First-principles data

With GW (G0W0@PBE), we obtain for SiO2 in #180 (+2% biaxial strain in the (0001) plane) a calculated electronic band gap of 8.51 eV. Experiment gives unstrained SiO2 (phase not stated) a band gap of 9.0 eV (300 K).
With DFT-PBEsol, we obtain for Ti2CH in R-3m (on the lattice of Hf2CH) a calculated electronic band gap of 0.00 eV.
With DFT (r2SCAN), we obtain for ScPb2TaO6 in Amm2 (+1% biaxial strain in the (001) plane) a calculated electronic band gap of 3.34 eV.
With HSEsol, we obtain for SnO2 in R32 a calculated electronic band gap of 3.67 eV. In experiments on SnO2 (P42/mnm), the band gap is 3.5 eV (approximate).